First-principles data

DFT-HSE06 gives Sc incorporated on the Zr sublattice complexed with Al incorporated on the Zr sublattice (ScZr–AlZr) in monoclinic zirconium oxide in P2$_{1}$/c (charge -1, spin 1/2, about C1 symmetry, nucleus: Zr with 7 O at 2.05 to 2.31 Å, 2.31 Å from the atom with the most spin) (remark: this charge is never the stable one; the isotropic part is numerically unsure by about 3 MHz; the isotropic part lacks core polarization) an isotropic ⁹¹Zr hyperfine coupling a of 9.98 MHz.

PBEsol on HSE06 geometries gives F in an interstitial position complexed with S incorporated on the O sublattice (F$_{\mathrm{i}}$–S$_{\mathrm{O}}$) in monoclinic hafnium dioxide in P2$_{1}$/c (charge 0, spin 1/2, on the O site with 3 Hf at a mean 2.08 Å, about C1 symmetry, nucleus: Hf with 7 O at 2.04 to 2.24 Å, 4.08 Å from the atom with the most spin) (remark: this charge is never the stable one; the isotropic part lacks core polarization) an isotropic ¹⁷⁷Hf hyperfine coupling a of 12.9 MHz and an axial ¹⁷⁷Hf hyperfine coupling b (A∥ = a + 2b) of 2.22 MHz.

r2SCAN on r2SCAN+rVV10 geometries predicts that a free-standing (101) film of 6 cation layers cut from anatase (I41/amd) TiO2 (2×1 cell, bare, doped with 1 Y for Ti and 1 interstitial H per 39 Å² cell, dopants in the second cation layer) (remark: not checked against measurements) has a solution energy (taking up bixbyite Y2O3 and H2O and giving off rutile TiO2) of 0.554 eV per Y and a change on doping in the vacuum-level step (face near the dopants minus far face) of -0.23 eV.

RPBE gives the Al vacancy complexed with N in an interstitial position (V$_{\mathrm{Al}}$–N$_{\mathrm{i}}$) in Cu$_{2}$Al$_{3}$ in P-3m1 (vacancy on the 1a Al site) (remark: not checked against measurements; a lower pair with a displaced host atom isn't counted; only metastable, as the same atoms are lower as a pair) a formation energy relative to that of N's most stable site (extreme Cu-rich limit, where a native defect costs no energy) of 0.99 eV, a formation energy relative to that of N's most stable site (extreme Al-rich limit, where a native defect costs no energy) of 1.47 eV and a formation energy relative to that of N's most stable site (chemical potentials midway between their two extremes) of 1.20 eV.

HSE06 ΔSCF on r2SCAN geometries gives an O atom (neighbours In at 2.08 Å (which has 5 O), In at 2.18 Å (5 O), In at 2.19 Å (5 O), In at 2.27 Å (5 O); 2.58 Å from the defect) at an O vacancy holding one H (charge +1; as H on metal; the missing O was bonded to 4 In; nearest metals In at 1.9 Å, In at 2.2 Å, In at 2.2 Å, In at 2.7 Å and In at 3.4 Å) in amorphous form of In$_{2}$O$_{3}$ (remark: not checked against measurements; a learned potential made the glass; without the cell's charged background, about 0.2 eV higher per unit of positive charge) a core-level O 1s binding-energy shift (relative to its element's mean in the defect-free film) of 0.76 eV.

ωB97X-D3(BJ) gives the activated complex of the gas-phase reaction in which Si$_{2}$H$_{6}$ silylates Pt(CH$_{3}$)$_{2}$(CO)$_{2}$ to yield Pt(SiH$_{3}$)(CH$_{3}$)(CO)$_{2}$ and SiH$_{3}$CH$_{3}$ (singlet path, step 2 of 2) a Pt-C distance (bond that the reaction breaks) of 2.40 Å, a Pt-C Mayer bond order (bond that the reaction breaks) of 0.29, a Si-Si distance (bond that the reaction breaks) of 3.32 Å, a Si-Si Mayer bond order (bond that the reaction breaks) of 0.00, a Pt-Si distance (bond that the reaction forms) of 2.36 Å and a Pt-Si Mayer bond order (bond that the reaction forms) of 0.81.

rev-vdW-DF2 predicts that SiH$_{3}$SiH$_{2}$ adsorbed on the silicon-terminated (112) face of tetragonal WSi$_{2}$ already covered with 8.0 chlorine atoms per square nanometer (1.24 nm² cell) (remark: the surface itself rearranges; the layer rearranges into a higher form than its reference, and a lower one may exist; the layer has a lower arrangement that the search missed; may include a further rebuilding of the surface) has a shortest bond from adsorbate Si to surface Si of 2.37 Å, a longest Si-H bond length within the adsorbate of 1.50 Å and a Si-Si bond length within the adsorbate of 2.36 Å.

DFT-HSE06 gives Cd incorporated on the Si sublattice (CdSi) in quartz (silicon dioxide) in P3$_{2}$21 (charge -1, spin 1/2, about C1 symmetry, nucleus: O with 1 Si at 1.57 Å and 1 Cd at 2.05 Å, 2.97 Å from the atom with the most spin) (remark: the sign means little, as η is near 1) a quadrupole coupling eQVzz/h of ¹⁷O of 2.87 MHz and a field-gradient asymmetry η of 0.96.

r2SCAN molecular dynamics predicts that the recoil ejection of InF from the surface of initially bare amorphous InGaZnO$_{4}$, with O replaced by 2 F at 7.7 per nm² (kick along the outward normal to the group InF as a whole with ligands that it shared with its neighbours, which has 2 In-O, 3 In-F and 1 F-Zn bonds to the surface and whose In lies 1.78 Å below the highest atom, 1.16 nm² cell at 0 K, one trajectory after a recoil of 9.486 eV, the departing fragment being the kicked atoms with any ligands that hung on them, less any that have broken away) (remark: may be off, as the trajectory didn't conserve energy well; a learned potential made the glass) has a magnetic moment within the departing fragment's atomic spheres (at 15.22 fs) of 0.00 μB, a magnetic moment within the departing fragment's atomic spheres (at 31.8 fs) of 0.00 μB, a magnetic moment within the departing fragment's atomic spheres (at 48.55 fs) of 0.00 μB, a magnetic moment within the departing fragment's atomic spheres (at 66.69 fs) of 0.00 μB, a magnetic moment within the departing fragment's atomic spheres (at 90.94 fs) of 0.00 μB and a magnetic moment within the departing fragment's atomic spheres (at 121.6 fs) of 0.00 μB.

DFT-r2SCAN gives interstitial Ga at the perfect 60° dislocation in Si (silicon) in Fd-3m (Burgers vector 1/2⟨110⟩, line along ⟨110⟩, glide plane (111), core structure: glide set, with a 5/7 ring and its core atoms paired along the line, one defect per 15.4 Å of line) a distance from Ga to its nearest atom (at the core, charge +1) of 2.75 Å, a Löwdin charge of Ga (at the core, charge +1) of 0.08 e, a distance of its best site from the core's centre (charge +1) of 0.9 Å and an excess Voronoi volume of its best site in the clean core (charge +1) of 6.6 %.

HSE06-D3(BJ)//r2SCAN+rVV10 predicts that the reaction Mn(HCOO)* + Cl* + HCOOH(g) → Mn(HCOO)2* + HCl(g) at a top Mn atom (originally bonded to 5 Cl) on (10-14) surface of MnCl$_{2}$ (1.58 nm² cell) (remark: not checked against measurements) has a reaction energy of the ligand's uptake of 0.23 eV.

DFT-PBEsol gives the band of the C-C stretch of CH3 bonded to C (the 3rd highest in wavenumber of 4 such; one mode per cell) at the reacting site after the step SiH3(NiPr2) → SiH3* + NiPr2* on Ru(0001) with no preadsorbed species (1.0 nm² cell) (remark: such values missed their lab check in r2SCAN+rVV10; the product may have lower forms) a harmonic wavenumber of 828 cm-1.